compound	space group	case	functional	remark	result	measured
Rh16Al15Sb	#225	-	r2SCAN	-	average DOS within approximately ±0.4 eV of the Fermi level 0.454 states/eV per atom	-
RbAcIn2Br6	#146	Zn dopant on an In site (site 1 of 2), 1/6 substitution	HSE06	doubtful: it includes the strain energy of another functional's geometry	substitutional energy 1.45 eV	-
(110) Ti4TaAl5 surface	#10	7.7 Å thick film	EAM (force field)	-	surface energy σ 1.25 J m⁻²	-
K4InBr2Cl3	#12	-	HSE06	-	ΔE_mix vs. I4/m K4InBr5 and I4/m K4InCl5 5.471 meV atom⁻¹	-
(110) WRu2Al surface	#123	6.3 Å thick film	PBEsol	-	average DOS within approximately ±0.2 eV of the Fermi level 0.902 states/eV per atom	-
Ni3P	-	(001)-oriented slab, ~10 Å thick, outermost Ni replaced by Co	PBEsol	-	calculated band gap 0.00 eV	-
Na2AgPbCl6	R3	S substituting for Cl (site 2 of 2), 1 in 24	PBEsol	-	substitutional energy 2.13 eV	-
Ca4PdAu3Al4Ge4	#160	-	r2SCAN	doubtful	ΔE_mix vs. R3m CaPdAlGe and R3m CaAuAlGe -7.313 meV atom⁻¹	-
(001) NaRuBi2O6 surface	#14	16.0 Å thick film	HSE06	not the ground state; doubtful: two programs disagree under PBEsol	net magnetization 0.30 μB/atom	-
AgAl7	#225	Cd dopant on an Ag site, 1/4 substitution	HSE06	doubtful	average DOS within approximately ±0.4 eV of the Fermi level 0.292 states/eV per atom	-
Ti2TaNbC4	#47	neutral Ta antisite on the Ti site, 32 atoms per supercell	OFR2	-	average DOS within approximately ±0.4 eV of the Fermi level 0.289 states/eV per atom	-
CrB-type ScSi	-	Au dopant on a Sc site, 1/14 substitution	PBEsol	-	substitutional energy 2.26 eV	-
3R β-CuCNS	-	-	PBEsol	-	calculated widest gap in the density of states around EF 2.109 eV; calculated occupied-unoccupied gap 2.109 eV	optical gap 3.6 eV (β, p-type, absorption edge at 345 nm, diffuse reflectance)
α-Ta2C	P-3m1	Ru substituting for Ta, 1 in 18	PET-OMAD-S (machine-learned potential)	-	substitutional energy 1.61 eV	-
Heusler Co2MnGa	Fm-3m	Mo substituting for Co, 1 in 16	SOGGA	doubtful: it includes the strain energy of another functional's geometry	substitutional energy 1.28 eV	-
PtNiSi	#129	-	PBEsol+DMFT	-	largest screened d-shell local moment in the paramagnetic phase 0.030 μB; maximum short-time (τ = 0) d-shell moment 0.948 μB	-
Pt4Cu5	I4/mmm	(100) surface, 3.9 Å film	PBEsol	-	work function φ 5.00 eV	-
(100) Hf4AlP surface	#97	9.8 Å thick film	LDA	-	average DOS within approximately ±0.2 eV of the Fermi level 0.677 states/eV per atom	-
MgMnPd6	I4mm	(100) surface, 7.8 Å film	PET-OMat-S (machine-learned potential)	-	surface energy σ 1.44 J m⁻²	-
Ni5GeS2	#139	2D slab, 1L	r2SCAN+rVV10	-	calculated band gap 0.00 eV	-
Sc6P3As2Sb	#12	-	HSE06	-	average DOS within approximately ±0.4 eV of the Fermi level 0.102 states/eV per atom	-
ScCu6Si2	P4/mmm	Lu substituting for Sc, 1 in 4	SOGGA	-	average DOS within approximately ±0.4 eV of the Fermi level 0.338 states/eV per atom	-
Cs3Tl2GaO6	#12	-	HSE06	-	calculated band gap 2.42 eV	-
HfNb3WC5	#160	Ti dopant on a W site, 1/4 substitution	r2SCAN	-	a-axis lattice constant 3.174 Å; unit cell dimension c 38.79 Å; average bond length at the dopant site (6 nearest neighbors) 2.194 Å; relative variation of the volume per atom -0.043 %	-